{"formula": "isolated Al⁰–Sn⁰ atom pair", "case": "lowest state found, classical two-body scattering using the repulsive portion of V(R), COM collision energy", "xc": "scalar-relativistic MP2", "remark": "not checked against measurements; the basis may hold a barely bound electron too tightly", "momentum transfer cross-section σ_mt at a collision energy of 3000 eV [Å²]": 0.558}